Computed values

When the band of the bend of OH bonded to Si (mixed with the Si-O stretch of OH bonded to Si; 2 modes per cell) at the reacting site before the step O-H* + O-HfI3* → (O)2HfI2* + HI (earlier: HfI4 binds at O-H and loses I as HI) on amorphous SiO2 with 4.1 OH per nm² (1.5 nm² cell) is calculated with rev-vdW-DF2 (remark: such values missed their lab check in r2SCAN+rVV10; one small patch, and a learned potential made the glass), the intensity-weighted average harmonic wavenumber is 903 cm^-1.